With r²SCAN, we obtain for PtSc2MoO6 (Cmmm) a magnetization M of 0.00 μB/atom.